Simulation summary

When the (100) facet of AgCuZn₂ (space group I-4m2) (7.4 Å film) is calculated with DFT (r2SCAN) (remark: doubtful), the electron work function is 4.27 eV.
We ran DFT (r2SCAN) on a film with its surfaces parallel to the (001) planes of Ni₈Ga₂Sb (about 11 Å thick (on the ordered crystal's own axes), with Ru for the outermost Ni) (remark: doubtful) and found that its electron work function is 4.36 eV.
We ran DFT (r2SCAN) on an As_Se center (site 3 of 10) in a sheet of Hf₂Sn₂PtSe₁₀ (5% As) and found that its electron work function is 5.79 eV.
We ran DFT (PBEsol) on a film with its surfaces parallel to the (001) planes of MgY₂Se₃ (about 9 Å thick (on the ordered crystal's own axes), with Lu for the outermost Y) and found that its electron work function is 2.49 eV.
We ran hybrid DFT (HSE06) on the (110) facet of Sr₄RhAg (space group C2/c) (14.3 Å film) and found that its electron work function is 2.73 eV.
We ran hybrid DFT (HSE06) on the (010) facet of NbRu₃Ni₂Al₄ (space group Amm2) (4.2 Å film) and found that its electron work function is 4.77 eV.
When the (11-20) facet of MgScPd₄Sn₂ (space group R-3m) (11.4 Å film) is calculated with DFT (PBEsol), the electron work function is 4.19 eV.
When a film with its surfaces parallel to the (100) planes of CrP₂ (about 7 Å thick) is calculated with DFT (r2SCAN), the electron work function is 4.71 eV.